DFT results

| Compound | Symmetry | Case | Method | WF [eV] |
|---|---|---|---|---|
| Fe₇Ni₂ | - | thin film exposing the (0001) face, about 7 Å thick ({111} on the underlying cubic axes) | PBEsol+SOC | 4.13 |
| LaAl₂C₂ | P-3m1 | (10-11) face, 5.5 Å film | PBEsol | 2.26 |
| Hf₃TaSe₈ | P2/m | atomically thin sheet, 2 layers | r2SCAN+SOC | 5.05 |
| NiAu₄Cu₅ | P4/mmm | (101) face, 11.0 Å film | BEEF-vdW | 5.01 |
| AgCu₂ | P-3m1 | (11-20) face, 6.7 Å film | PBEsol | 4.39 |
| Sc₈C₂O | C2/m | (110) face, 16.8 Å film | PBEsol | 3.05 |
| SrRuSn₃ | I4mm | (100) face, 4.8 Å film | r2SCAN+SOC | 3.88 |
| TiNbWAl | P4mm | (110) face, 11.5 Å film | rev-vdW-DF2 | 4.88 |